Compound & Symmetry & Theory & Width of the energy range where the principal components of Re ε differ in sign [eV] & Interband ε2 averaged over 800–2500 nm \\
\hline
In12GaSn3 & P4/mmm & r²SCAN & 0.00 & 59 \\
MgZr2Al & P4/mmm & r²SCAN & 0.00 & 29 \\